{"formula": "rock-salt InAs", "sg": "Fm-3m", "case": "(001) surface, 14.1 Å film", "experiment": "InAs (zincblende, F-43m): work function 4.55 eV", "xc": "PBE+D3(BJ)", "E_vac − EF [eV]": 4.52}
{"formula": "WP", "case": "(100)-oriented slab, ~9 Å thick", "xc": "PBE", "DOS within ~0.2 eV of EF [states/eV per atom]": 0.560}